Computed values

With GGA-PBEsol, we obtain for H diffusion along the (10-13)[1-210] symmetric tilt grain boundary in hcp Ru (remark: the same calculation in r2SCAN missed its lab check) an activation energy including any defect formation (along [1-210]) of 0.50 eV, an activation energy including any defect formation (along [30-3-2]) of 1.01 eV, an activation energy in the easiest direction minus the bulk's of -0.08 eV and an activation energy in the easiest direction minus the bulk's, plus the segregation energy of -0.35 eV.